Simulation summary

According to rev-vdW-DF2, the CF/Ir(100) adsorption system has a minimum adsorbate–surface C–Ir distance of 2.17 angstrom and a C–F bond length in the adsorbate of 1.35 angstrom.